Task: estimate the r²SCAN+D3(BJ) result for Nb2O2IBr3 (P1) (+2% uniaxial strain along [010]).
Answer: E(ε) − E(0) 2.913 meV/atom and longitudinal stress in uniaxial tension (+) or compression (−) 1.934 GPa

Task: estimate the vdW-DF2 result for rhombohedral antimony telluride.
Answer: frequency of the lowest Γ-point optical mode (negative values denote imaginary frequencies) 18.09 1/cm

Q: What does r2SCAN give for Fe2Pt3Ni (C2/m, monoclinic)?
A: The magnetic moment is 1.47 μB per atom.

Q: What does MS-B86bl give for Sn2O (P-3m1, trigonal)?
A: The DOS near EF (about ±0.2 eV) is 0.432 states/eV per atom and the average vF is 9.210 10⁵ m/s.

Q: What does optB86b-vdW give for ordered Sr0.5Ca0.5SbO2Cl (Amm2, orthorhombic)?
A: The volume per atom is 17.9 Å^3/atom.

Task: estimate the PET-OMAD-S (machine-learned potential) result for Ca2MgPd2 (Immm, orthorhombic) ((001) in-plane biaxial strain of +2.4%, no out-of-plane cell relaxation).
Answer: E(ε) − E(0) 11.22 meV/atom and average in-plane stress (tensile positive) 3.222 GPa

Task: estimate the HSE06 result for Mg3CaO4 (Cmmm).
Answer: calculated smallest direct gap 5.782 eV

Task: estimate the PBEsol result for ordered Ca2Ta0.5Nb0.5N3 (C2, monoclinic).
Answer: directionally averaged hole effective mass (harmonic mean) 0.529 m_e